crystal; system; theory; remark; result
unsupported 8-cation-layer HfO2 (001) slab cleaved from the tetragonal P42/nmc phase; indexed on a 3.6 × 3.6 × 5.2 Å cell, with 2 H2O taken up on each face per 25 Å² cell; HSE06 on r2SCAN+rVV10 geometries; "the same calculation in r2SCAN+rVV10 missed its lab check; it may have no barrier to the lower form; only metastable"; "E_surf (mean of both faces, relative to the crystal and free H2O at 0 K) 0.28 J/m^2; ΔE_ads per H2O vs. the bare slab (exothermic if negative) -0.833 eV"
unsupported 8-cation-layer (001) slab cleaved from ferroelectric o-ZrO2 (Pca21); polar axis c, with 1 × (F⁻ added on the positive face and O replaced by F on the negative face) per 27 Å² cell; HSE06 on r2SCAN+rVV10 geometries; not checked against measurements; "E_surf (mean of both faces, relative to the crystal and free HF and H2O at 0 K) 0.95 J/m^2; energy with respect to the bulk monoclinic (P21/c) phase and isolated HF and H2O molecules at 0 K 260.3 meV per cation; energy of the parent bulk crystal relative to the bulk monoclinic (P21/c) phase 62.7 meV per cation; vacuum level step across the film (positive-polarization side minus negative-polarization side) -0.86 eV"
freestanding Hf0.5Zr0.5O2 membrane with (-111) faces and 5 cation layers, derived from the monoclinic P21/c polymorph; Hf and Zr in alternate planes, 1×2 cell, bare; PBEsol on r2SCAN+rVV10 geometries; not checked against measurements; "E_surf (mean of both faces) 1.13 J/m^2; excess energy over the monoclinic bulk crystal (space group P21/c) 309.1 meV per cation; unsigned vacuum potential jump ΔV_vac between opposite faces 0.00 eV"
unsupported (001) thin film of I41/amd anatase TiO2 with a thickness of 6 metal-atom layers; 2×2 cell, with 1 × (3 O replaced by 2 N) on each face per 57 Å² cell; LDA on r2SCAN+rVV10 geometries; not checked against measurements; "E_surf (mean of both faces, relative to the crystal and free NH3 and H2O at 0 K) 2.58 J/m^2; E_sub per 2 N replacing 3 O (bare film reference, NH3 source, H2O by-product, negative if favorable) 4.466 eV; unsigned vacuum potential jump ΔV_vac between opposite faces 0.00 eV"